Computed values

formula  system  functional  remark  ²⁷Al Fermi contact coupling A_iso [MHz]  axial part b of the aluminum-27 hyperfine interaction (A∥ = A_iso + 2b) [MHz]
w-aluminum nitride  Hf(Al)–S(N) pair, charge 0, spin 1, about C3v symmetry, nucleus: Al with 3 N at 1.85 to 1.87 Å and 1 S at 2.19 Å, 3.76 Å from the atom with the most spin, mean of 3 alike  PBEsol on HSE06 geometries  the isotropic part lacks core polarization  24.7  1.89